Simulation summary

1. InGaZnO4 with an amorphous structure, Zn atom (neighbours O at 1.92, 1.98, 1.99 and 2.03 Å; H at 1.71 Å; nearest metal Zn at 2.92 Å; 1.71 Å from the defect) at interstitial H (charge 0; as H on metal; nearest metals Zn at 1.7 Å, In at 2.2 Å, Ga at 2.7 Å, Ga at 3.1 Å and Ga at 3.2 Å): LAK on r2SCAN geometries (remark: a learned potential made the glass; the structure isn't a minimum in HSE06; this form is never the stable one in HSE06) s contribution to the local spin moment in the PAW sphere -0.016 electrons, p component of the local spin magnetization in the PAW sphere -0.005 electrons, d spin density integrated over the atom's PAW sphere 0.112 electrons